Crystal  Case  Method  Remark  ²H quadrupole coupling C_Q (eQV_zz/h) [MHz]  η (EFG)
a-InGaZnO4 at a low density of 5.24 g/cm³  H atom (neighbours In at 1.80 Å (which has 5 O); nearest O at 2.61 and 2.66 Å) at interstitial H (charge -1; as H on metal; nearest metals In at 1.8 Å, Zn at 2.7 Å, Zn at 2.7 Å, Ga at 2.9 Å and Ga at 3.3 Å)  r²SCAN  such values missed their lab check, which had only other elements; a learned potential made the glass; usually not the lowest form at this charge  0.047  0.03